First-principles data

With PBEsol, we obtain for ordered AlP0.25As0.75 (Amm2, orthorhombic) (lattice parameters set to Ga4PAs3 values) a Debye temperature from elastic constants of 409.2 K.
With PBEsol, we obtain for Al3Sb2Se (Immm, orthorhombic) a Debye temperature from elastic constants of 330.4 K.